{"formula": "Al3IrPd2Y3(10-10)", "sg": "P-62m", "case": "t_film = 6.0 Å", "xc": "r2SCAN+SOC", "electronic density of states near the Fermi level (within about 0.2 eV) [states/eV per atom]": 0.531}
{"formula": "alpha-Sr2VO4", "sg": "I4/mmm", "case": "(001) surface, 12.6 Å film", "xc": "DFT-PBEsol", "electronic density of states near the Fermi level (within about 0.2 eV) [states/eV per atom]": 0.371, "degree of spin polarisation around EF [%]": 84.28}
{"formula": "Au3NiPd2Sn6(110)", "sg": "C2/m", "case": "t_film = 4.0 Å", "xc": "DFT-PBEsol", "electronic density of states near the Fermi level (within about 0.2 eV) [states/eV per atom]": 0.469}
{"formula": "Sc3Zr(11-20)", "sg": "P-6m2", "case": "t_film = 6.5 Å", "xc": "hybrid DFT (HSE06)", "electronic density of states near the Fermi level (within about 0.2 eV) [states/eV per atom]": 1.161}
{"formula": "MoNTa", "sg": "Cm", "xc": "DFT (LDA)", "electronic density of states near the Fermi level (within about 0.2 eV) [states/eV per atom]": 0.609, "mean Fermi velocity ⟨vF⟩ [10⁵ m/s]": 3.685}
{"formula": "Cu3FeZr4(110)", "sg": "P4/mmm", "case": "t_film = 9.0 Å", "xc": "DFT-PBEsol", "electronic density of states near the Fermi level (within about 0.2 eV) [states/eV per atom]": 1.053, "degree of spin polarisation around EF [%]": -3.76, "max. atomic spin moment ms [μB]": 0.082}
{"formula": "TbIr2B2", "sg": "Fddd", "xc": "PBEsol+SOC", "electronic density of states near the Fermi level (within about 0.2 eV) [states/eV per atom]": 1.677, "max. atomic spin moment ms [μB]": 5.614, "largest orbital moment magnitude on any atom [μB]": 1.738}
{"formula": "PtPu2(010)", "sg": "Pnma", "case": "t_film = 8.2 Å", "xc": "DFT-PBEsol", "electronic density of states near the Fermi level (within about 0.2 eV) [states/eV per atom]": 4.909, "degree of spin polarisation around EF [%]": 86.55, "max. atomic spin moment ms [μB]": 5.109}